Calculated properties

adsorbate-free Ag(111) surface, ordered monolayer of the carboxylic acid C3H6O2 (R-COOH → RCOO* + ½ H2, R = ethyl), molecules packed at 5.56 per nm², 2 to a cell by rev-vdW-DF2 (remark: not checked against measurements) → reaction energy per molecule relative to the uncoated surface and gas-phase molecules (negative = favorable) -0.40 eV, grafting energy per unit area from the vapour onto the ungrafted surface (negative = favourable) -2.2 eV/nm², substrate work function before coating 4.77 eV
bare m-HfO2(-111) surface, ordered monolayer of the carboxylic acid C7HF5O2 (R-COOH → RCOO* + H*, R = pentafluorophenyl, H* on a surface anion), molecules packed at 2.29 per nm², 1 to a cell by r²SCAN+rVV10 on rev-vdW-DF2 geometries (remark: not checked against measurements) → reaction energy per molecule relative to the uncoated surface and gas-phase molecules (negative = favorable) -3.22 eV
pristine (110) face of RuO2, ordered monolayer of the thiol C18H38S (R-SH → RS* + H*, R = octadecyl, H* on a surface anion), molecules packed at 5.1 per nm², 2 to a cell by rev-vdW-DF2 (remark: not checked against measurements; r2SCAN+rVV10's magnetism here may be an artefact; without spin, though the layer may be magnetic) → reaction energy per molecule relative to the uncoated surface and gas-phase molecules (negative = favorable) -3.20 eV, grafting energy per unit area from the vapour onto the ungrafted surface (negative = favourable) -16.3 eV/nm²
bare AlN(10-10), ordered monolayer of the phosphonic acid C2H7O3P (R-PO(OH)2 → RPO3H* + H*, R = ethyl, H* on a surface anion), 2.59 molecules per nm², 2 per cell by r²SCAN+rVV10 on rev-vdW-DF2 geometries (remark: not checked against measurements; protons moved, so the layer isn't quite the equation's product) → reaction energy per molecule relative to the uncoated surface and gas-phase molecules (negative = favorable) -6.99 eV
bare Cu(110), ordered monolayer of the phosphonic acid C4H11O3P (R-PO(OH)2 → RPO3H* + ½ H2, R = butyl), 3.19 molecules per nm², 2 per cell by BEEF-vdW on rev-vdW-DF2 geometries (remark: not checked against measurements; a thicker slab binds a little more weakly) → reaction energy per molecule relative to the uncoated surface and gas-phase molecules (negative = favorable) -1.57 eV
bare RuAl(110), ordered monolayer of the phosphonic acid C4H11O3P (R-PO(OH)2 → RPO3H* + ½ H2, R = butyl), 3.19 molecules per nm², 2 per cell by r²SCAN+rVV10 on rev-vdW-DF2 geometries (remark: not checked against measurements; r2SCAN+rVV10's magnetism here may be an artefact) → reaction energy per molecule relative to the uncoated surface and gas-phase molecules (negative = favorable) -2.36 eV, substrate work function before coating 4.82 eV
bare Rh(111), ordered monolayer of the alcohol C12H26O (R-OH → RO* + ½ H2, R = dodecyl), 5.36 molecules per nm², 1 per cell by r²SCAN+rVV10 on rev-vdW-DF2 geometries (remark: not checked against measurements) → reaction energy per molecule relative to the uncoated surface and gas-phase molecules (negative = favorable) -1.23 eV, substrate work function before coating 5.25 eV
adsorbate-free Ta(110) surface, ordered monolayer of the alkyne C8H6 (R-C≡CH → RCC* + ½ H2, R = phenyl), molecules packed at 5.21 per nm², 2 to a cell by optB88-vdW on rev-vdW-DF2 geometries (remark: not checked against measurements) → reaction energy per molecule relative to the uncoated surface and gas-phase molecules (negative = favorable) -3.78 eV
bare Co(0001), ordered monolayer of the thiol C12H26S (R-SH → RS* + ½ H2, R = dodecyl), 4.76 molecules per nm², 1 per cell by r²SCAN+rVV10 on rev-vdW-DF2 geometries (remark: not checked against measurements) → reaction energy per molecule relative to the uncoated surface and gas-phase molecules (negative = favorable) -2.65 eV, substrate work function before coating 5.09 eV
bare tetragonal SrTiO3(001), SrO-ended, ordered monolayer of the phosphonic acid C6H7O3P (R-PO(OH)2 → RPO3H* + H*, R = phenyl, H* on a surface anion), molecules packed at 4.95 per nm², 3 to a cell by rev-vdW-DF2 (remark: not checked against measurements) → reaction energy per molecule relative to the uncoated surface and gas-phase molecules (negative = favorable) -2.91 eV, grafting energy per unit area from the vapour onto the ungrafted surface (negative = favourable) -14.4 eV/nm²
bare NiAl(110), ordered monolayer of the carboxylic acid C12H25NO2 (R-COOH → RCOO* + ½ H2, R = 11-aminoundecyl), 4.33 molecules per nm², 1 per cell by BEEF-vdW on rev-vdW-DF2 geometries (remark: not checked against measurements) → reaction energy per molecule relative to the uncoated surface and gas-phase molecules (negative = favorable) -2.17 eV, substrate work function before coating 4.90 eV
adsorbate-free Re(0001) surface, ordered monolayer of the thiol C18H38S (R-SH → RS* + ½ H2, R = octadecyl), molecules packed at 3.81 per nm², 1 to a cell by BEEF-vdW on rev-vdW-DF2 geometries (remark: not checked against measurements) → reaction energy per molecule relative to the uncoated surface and gas-phase molecules (negative = favorable) -2.97 eV, substrate work function before coating 5.23 eV
adsorbate-free Pt(111) surface, ordered monolayer of the phosphonic acid C11H25O4P (R-PO(OH)2 → RPO3H* + ½ H2, R = 11-hydroxyundecyl), molecules packed at 4.28 per nm², 2 to a cell by BEEF-vdW on rev-vdW-DF2 geometries (remark: not checked against measurements) → reaction energy per molecule relative to the uncoated surface and gas-phase molecules (negative = favorable) -1.10 eV, substrate work function before coating 5.92 eV
adsorbate-free Pd(111) surface, ordered monolayer of the phosphonic acid C8H19O3P (R-PO(OH)2 → RPO3H* + ½ H2, R = octyl), molecules packed at 5.09 per nm², 1 to a cell by BEEF-vdW on rev-vdW-DF2 geometries (remark: not checked against measurements; r2SCAN+rVV10's magnetism here may be an artefact) → reaction energy per molecule relative to the uncoated surface and gas-phase molecules (negative = favorable) -0.59 eV, substrate work function before coating 5.48 eV
adsorbate-free Ir(111) surface, ordered monolayer of the thiol C7H8S (R-SH → RS* + ½ H2, R = benzyl), molecules packed at 5.24 per nm², 2 to a cell by BEEF-vdW on rev-vdW-DF2 geometries (remark: not checked against measurements; a thicker slab probably binds a little more strongly) → reaction energy per molecule relative to the uncoated surface and gas-phase molecules (negative = favorable) -1.32 eV
bare W(110), ordered monolayer of the carboxylic acid C12H24O3 (R-COOH → RCOO* + ½ H2, R = 11-hydroxyundecyl), 4.04 molecules per nm², 2 per cell by r²SCAN+rVV10 on rev-vdW-DF2 geometries (remark: not checked against measurements; a carboxylate has bent over, and binds through its carbon too) → reaction energy per molecule relative to the uncoated surface and gas-phase molecules (negative = favorable) -3.24 eV
pristine (100) face of MgO, ordered monolayer of the phosphonic acid C8H19O3P (R-PO(OH)2 → RPO3H* + H*, R = octyl, H* on a surface anion), molecules packed at 3.79 per nm², 1 to a cell by optB88-vdW on rev-vdW-DF2 geometries (remark: not checked against measurements) → reaction energy per molecule relative to the uncoated surface and gas-phase molecules (negative = favorable) -3.20 eV
clean θ-TaN(0001) (Ta-terminated), ordered monolayer of the carboxylic acid C11H5F17O2 (R-COOH → RCOO* + ½ H2, R = 1H,1H,2H,2H-perfluorodecyl), molecules packed at 2.69 per nm², 1 to a cell by r²SCAN+rVV10 on rev-vdW-DF2 geometries (remark: not checked against measurements; the uncoated surface has a lower, rebuilt form; a carboxylate has bent over, and binds through its carbon too) → reaction energy per molecule relative to the uncoated surface and gas-phase molecules (negative = favorable) -4.62 eV
pristine (10-10) face of GaN, ordered monolayer of the carboxylic acid C11H5F17O2 (R-COOH → RCOO* + H*, R = 1H,1H,2H,2H-perfluorodecyl, H* on a surface anion), molecules packed at 2.03 per nm², 1 to a cell by BEEF-vdW on rev-vdW-DF2 geometries (remark: not checked against measurements) → reaction energy per molecule relative to the uncoated surface and gas-phase molecules (negative = favorable) -3.92 eV
adsorbate-free Au(111) surface, ordered monolayer of the carboxylic acid C13H10O2 (R-COOH → RCOO* + ½ H2, R = biphenyl-4-yl), molecules packed at 4.58 per nm², 2 to a cell by BEEF-vdW on rev-vdW-DF2 geometries (remark: not checked against measurements; without the herringbone reconstruction) → reaction energy per molecule relative to the uncoated surface and gas-phase molecules (negative = favorable) 0.02 eV, substrate work function before coating 5.37 eV
adsorbate-free Al(111) surface, ordered monolayer of the phosphonic acid C8H19O3P (R-PO(OH)2 → RPO3* + H2, R = octyl), molecules packed at 4.15 per nm², 2 to a cell by r²SCAN+rVV10 on rev-vdW-DF2 geometries (remark: not checked against measurements; a thicker slab binds a little more weakly) → reaction energy per molecule relative to the uncoated surface and gas-phase molecules (negative = favorable) -3.91 eV
bare SnO2(110) in the rutile structure, ordered monolayer of the thiol C11H25NS (R-SH → RS* + H*, R = 11-aminoundecyl, H* on a surface anion), molecules packed at 3.11 per nm², 2 to a cell by BEEF-vdW on rev-vdW-DF2 geometries (remark: not checked against measurements; sensitive to the slab's thickness) → reaction energy per molecule relative to the uncoated surface and gas-phase molecules (negative = favorable) -2.23 eV
pristine (100) face of TiC, ordered monolayer of the thiol C18H38S (R-SH → RS* + ½ H2, R = octadecyl), molecules packed at 3.57 per nm², 1 to a cell by optB88-vdW on rev-vdW-DF2 geometries (remark: not checked against measurements) → reaction energy per molecule relative to the uncoated surface and gas-phase molecules (negative = favorable) -2.96 eV
hydroxylated wurtzite ZnO(0001), with 5.6 bridging OH per nm², ordered monolayer of the silanetriol C10H7F17O3Si (O-H* + R-Si(OH)3 → O-Si(OH)2R* + H2O, R = 1H,1H,2H,2H-perfluorodecyl), molecules packed at 3.7 per nm², 2 to a cell by rev-vdW-DF2 (remark: not checked against measurements; the polar slab has an unscreened field; the silanes aren't cross-linked; protons moved, so the layer isn't quite the equation's product; includes a rearrangement of the surface) → reaction energy per molecule relative to the uncoated surface and gas-phase molecules (negative = favorable) -1.97 eV, grafting energy per unit area from the vapour onto the ungrafted surface (negative = favourable) -7.3 eV/nm²
bare β-Mo2N(001), ordered monolayer of the carboxylic acid C13H26O2 (R-COOH → RCOO* + ½ H2, R = dodecyl), 3.69 molecules per nm², 2 per cell by optB88-vdW on rev-vdW-DF2 geometries (remark: not checked against measurements; r2SCAN+rVV10's magnetism here may be an artefact; the uncoated surface has a lower, rebuilt form) → reaction energy per molecule relative to the uncoated surface and gas-phase molecules (negative = favorable) -3.73 eV
adsorbate-free Ti(0001) surface, ordered monolayer of the carboxylic acid C7H6O2 (R-COOH → RCOO* + ½ H2, R = phenyl), molecules packed at 4.49 per nm², 2 to a cell by BEEF-vdW on rev-vdW-DF2 geometries (remark: not checked against measurements; r2SCAN+rVV10's magnetism here may be an artefact; a carboxylate has bent over, and binds through its carbon too; without spin, though the layer may be magnetic) → reaction energy per molecule relative to the uncoated surface and gas-phase molecules (negative = favorable) -4.54 eV
clean TiO2 anatase (101), ordered monolayer of the thiol C7H8S (R-SH → RS* + H*, R = benzyl, H* on a surface anion), molecules packed at 2.58 per nm², 1 to a cell by BEEF-vdW on rev-vdW-DF2 geometries (remark: not checked against measurements; protons moved, so the layer isn't quite the equation's product) → reaction energy per molecule relative to the uncoated surface and gas-phase molecules (negative = favorable) -0.84 eV
bare GeO2(110) in the rutile structure, ordered monolayer of the carboxylic acid C9H18O2 (R-COOH → RCOO* + H*, R = octyl, H* on a surface anion), molecules packed at 4.2 per nm², 3 to a cell by optB88-vdW on rev-vdW-DF2 geometries (remark: not checked against measurements; sensitive to the slab's thickness; protons moved, so the layer isn't quite the equation's product) → reaction energy per molecule relative to the uncoated surface and gas-phase molecules (negative = favorable) -2.72 eV
adsorbate-free Mo(110) surface, ordered monolayer of the phosphonic acid C6H2F5O3P (R-PO(OH)2 → RPO3H* + ½ H2, R = pentafluorophenyl), molecules packed at 4.09 per nm², 2 to a cell by BEEF-vdW on rev-vdW-DF2 geometries (remark: not checked against measurements) → reaction energy per molecule relative to the uncoated surface and gas-phase molecules (negative = favorable) -2.73 eV, substrate work function before coating 4.79 eV
bare Ni(111), ordered monolayer of the alkyne C20H38 (R-C≡CH → RCC* + ½ H2, R = octadecyl), 5.5 molecules per nm², 2 per cell by optB88-vdW on rev-vdW-DF2 geometries (remark: not checked against measurements) → reaction energy per molecule relative to the uncoated surface and gas-phase molecules (negative = favorable) -3.77 eV
adsorbate-free Ru(0001) surface, ordered monolayer of the carboxylic acid C8H8O2 (R-COOH → RCOO* + ½ H2, R = benzyl), molecules packed at 3.97 per nm², 2 to a cell by optB88-vdW on rev-vdW-DF2 geometries (remark: not checked against measurements) → reaction energy per molecule relative to the uncoated surface and gas-phase molecules (negative = favorable) -2.14 eV
diamond(111) fully terminated by H, one H per top-layer C atom, ordered monolayer of the alkene C8H8 (C-H* + R-CH=CH2 → C-CH2CH2R*, R = phenyl), molecules packed at 4.56 per nm², 2 to a cell by r²SCAN+rVV10 on rev-vdW-DF2 geometries (remark: not checked against measurements) → reaction energy per molecule relative to the uncoated surface and gas-phase molecules (negative = favorable) -0.75 eV